Computed values

Task: estimate the PBEsol on rescaled r²SCAN geometries result for the pair of off-center substitutional F atoms on Ru sites in hexagonal elemental ruthenium (space group P6_3/mmc, no. 194) (96-site supercell) (remark: the same calculation in r2SCAN missed its lab check on indium's pairs in Cu and Ag; may include binding to the vacancy beside F; the two sharing one site, which wasn't tried, may be lower).
Answer: maximum binding energy among the configurations examined (attraction positive) 1.520 eV

Task: estimate the RPBE on rescaled r²SCAN geometries result for the Ti-P pair (Ti on Mo's site and P on Mo's site) in Mo (space group Im-3m) (108-site supercell, 3.03 Å apart, on lattice sites 3.15 Å apart, sharing 4 host neighbours) (remark: the same calculation in r2SCAN missed its lab check on indium's pairs in Cu and Ag).
Answer: E_b (positive if bound) 0.013 eV

Task: estimate the r2SCAN result for interstitial C paired with Ni substituting for Cu in Cu (space group Fm-3m, No. 225) (108-site supercell, 1.78 Å apart, sharing 4 host neighbours, C beside 5 Cu) (remark: not checked against measurements).
Answer: E_b (positive if bound) 0.527 eV

Q: What does r2SCAN give for the N-O interstitial pair in Co (space group Fm-3m, No. 225) (108-site supercell, 3.65 Å apart, sharing 1 host neighbour, N beside 6 Co, O beside 6 Co) (remark: not checked against measurements; r2SCAN overstates cobalt's moment)?
A: The E_b (positive if bound) is -0.020 eV.